DFT results

compound	space group	case	theory	remark	result
AlGa₃In₂P₆	Pm	Pb_Ga (site 2 of 3), substitution level 1/6	DFT-PBEsol	doubtful	total spin magnetic moment of the cell 0.254 Bohr magnetons; maximum local spin moment 0.036 Bohr magnetons
MgPb₄Sn₄Te₁₀Zn	Pm	-	PET-OMAD-S (machine-learned potential)	-	ΘD (elastic) 166.1 K
Be₁₇Zr₂	R-3m	V_Be⁰ (10-fold site), cell size N_atoms = 38	v2-sregTM	-	average DOS within approximately ±0.4 eV of the Fermi level 0.187 states/eV per atom
In₂LaY₃	-	(110) film, film thickness ca. 9 Å, Miller–Bravais indices {10-10} in the underlying hexagonal lattice	MS-PBEl	-	calculated energy band gap 0.00 eV
LiCrSe2	R-3m	(11-20) surface, 3.7 Å film	DFT-HSE06	-	vacuum work function 5.19 eV
Al₃Ga₃N₇Sc	R3m	Si_Ga (site 1 of 3), with 8.33% silicon	DFT-HSE06	doubtful: the k-mesh, or the interpolation on it, may be too coarse	calculated widest gap in the density of states around EF 2.256 eV
Ta3MoAsP3	Amm2	V substituting for Mo, 16.7% V	HISS	-	average DOS within approximately ±0.4 eV of the Fermi level 0.248 states/eV per atom
Br₆Mg₂V	C2/m	sheet, 1-layer-thick film	r²SCAN+D3(BJ)	-	E_vac − E_CBM 2.95 eV
CoGaRuV (110) surface	F-43m	d_slab = 6.2 Å	DFT-PBEsol	-	average DOS within approximately ±0.2 eV of the Fermi level 0.767 states/eV per atom; maximum local spin moment 0.000 Bohr magnetons
S₆TiZr₂	-	V_Zr⁰ in a sheet, cell size N_atoms = 27	DFT-r2SCAN	doubtful	E_vac − E_CBM 5.55 eV
AlRh₈ (110) surface	I4/mmm	d_slab = 22.7 Å	vdW-DF2	doubtful: it includes the strain energy of another functional's geometry	surface energy γ 1.48 J m-2
Hf₅N₇VZr	R3m	-	DFT (LDA)	not the ground state; doubtful: it includes the strain energy of another functional's geometry	ΔHf -2.06 eV atom⁻¹